Simulation summary

[r2SCAN + spin-orbit coupling] spinel mercury chromite: spin part of the magnetisation = 0.85 T